First-principles data

Q: What does HSE06+BSE give for tetragonal BaMgO2 (P4/nmm)?
A: The RI at 589 nm (incl. excitons) is 2.021.

Q: What does HSE06+BSE give for rhombohedral CaSnO3 (R-3) ((0001) in-plane biaxial strain of -4.5%, no out-of-plane cell relaxation)?
A: The RI at 589 nm (incl. excitons) is 1.970.